We ran ωB97M-V/SMD//B3LYP-D4 with no outer waters on [Mn(C2H5O7P2)(H2O)4]− in water (octahedral, sextet, ligand bound by 2 phosphoryl O, protonated at alcohol O and phosphoryl O; ligand, in any protonation state: 1-hydroxyethane-1,1-diphosphonate) and found that its lowest Wiberg bond order from Mn to the ligand's phosphoryl O is 0.17, its highest Wiberg bond order from Mn to the ligand's phosphoryl O is 0.21, its lowest Wiberg bond order from Mn to water is 0.14 and its highest Wiberg bond order from Mn to water is 0.15.